First-principles data

We ran r2SCAN + SOC on trigonal ThGaInBr6 in P-31c and found that its valence spin splitting is 0.00 meV, its valence spin splitting coefficient α is 0.00 eV Å, its conduction spin splitting is 0.00 meV and its conduction spin splitting coefficient α is 0.00 eV Å. When CuBr in Fm-3m is calculated with DFT-r2SCAN, the nearest neighbours (Cu–Br) is 2.68 Å.